First-principles data

Crystal & Space group & Case & Method & Remark & Result \\
\hline
GeBi2Te4 & - & Br substituting for Te (next to 6 Bi) in a sheet, 6.25% Br-doped, at an in-plane biaxial strain of +3% & HSE06 & doubtful: the step to a band edge, which was taken from another method's bands, may not hold here & calculated occupied-unoccupied gap 0.000 eV \\
InGaS2 & P-6m2, #187 & neutral Ga vacancy, pure-element reservoirs, 32-atom supercell & PET-OMat-S+D3(BJ) (machine-learned potential) & - & E_form 2.89 eV \\